Simulation summary

compound  symmetry  system  measured  functional  remark  result
Al4AuCa2Pt5  Cmmm  +1.5% strain applied along the [001] axis  -  HSE12  -  uniaxial tensile stress (negative in compression) 3.493 GPa
LiFeF6  R-3  +3.6% shear strain between [0001] and [11-20]  -  HSE06 hybrid DFT  -  calculated energy gap 4.00 eV
CaNiGe  P4/nmm  -  -  TM  -  mean density of states in a window of roughly ±0.2 eV centred on EF 0.716 states/eV per atom
PbSeSnTe  Pmn21  -  -  rVV10  without LO-TO splitting  highest phonon wavenumber at q = 0 (without LO–TO splitting) 159 cm^-1
AlO2SY  P4mm  -  -  LAK  -  V/N 14.9 Å³ per atom
Sr2ZrTiO6  C2/m  -  -  r2SCAN meta-GGA  -  lattice constant a 9.801 Å; b-axis lattice constant 5.670 Å; lattice constant c 5.700 Å; calculated density 5.278 g/cm³; mean nearest-neighbor separation 2.093 Å; ∠(a, c) of the conventional cell 125.4 degrees
CaO2SSi  P4mm  -  -  mTASK  -  effective mass of electrons 0.35 m₀
spinel nickel orthogermanate  -  (001)-plane biaxial strain: -2%  unstrained Ni2GeO4 (cubic, Fd-3m): ordered moment = 2.2 μB (for Ni, 4.2 K)  HSE06 hybrid DFT  -  largest atomic spin magnetic moment 1.733 Bohr magnetons; strain energy Es 8.516 meV per atom; mean in-plane normal stress in the tension-positive convention -7.049 GPa
Al3AuLa  I4mm  -  -  optB88-vdW  -  ΔEf -0.72 eV atom⁻¹
Ag2BaS3SeSn  P1  -  -  AM05  -  effective mass of electrons 0.27 m₀
AlCo3Ti2  P4/mmm  -  -  GGA-PBEsol  -  frequency of the lowest Γ-point optical mode (negative values denote imaginary frequencies) 132.8 cm^-1
Pb4Cd2SnTe7  R3m  -  -  MACE-MPA-0 (machine-learned potential)  -  bulk modulus B 40 GPa
La3S6Sc  P3m1  -  -  vdW-DF3-opt2  -  ΔEf -2.19 eV atom⁻¹
GaInLu3N5  Imm2  -  -  HSE06 hybrid DFT  -  calculated density 10.36 g/cm³; mean nearest-neighbor separation 2.265 Å; lattice constant a 3.278 Å; b-axis lattice constant 4.719 Å; lattice constant c 16.16 Å; average distance between Lu and its 6 nearest neighbours 2.347 Å
Ag3Ga2  P-3m1  -  -  HSE06 hybrid DFT  -  V/N 18.6 Å³ per atom
Ti5Pt  Cmmm  -  -  GGA-PBEsol  -  calculated density 7.545 g/cm³; mean nearest-neighbor separation 2.705 Å; lattice constant a 4.289 Å; b-axis lattice constant 13.48 Å; lattice constant c 3.306 Å; Ti-site bond distance averaged over the first neighbor shell 2.917 Å